Calculated properties

| crystal | case | theory | C<sub>Q</sub>(¹¹B) [MHz] | EFG asymmetry parameter η | net spin within the atom's Voronoi cell [electrons] | site-projected net spin of s character (PAW sphere) [electrons] | p contribution to the site's PAW-sphere spin magnetisation [electrons] |
|---|---|---|---|---|---|---|---|
| c-BN | V<sub>B</sub>-C<sub>B</sub>, charge +1, spin 3/2, about Cs symmetry, nucleus: B with 4 N at 1.53 to 1.58 Å, 1.53 Å from the atom with the most spin | hybrid DFT (HSE06) | 0.28 | 0.47 | -0.005 | -0.004 | -0.011 |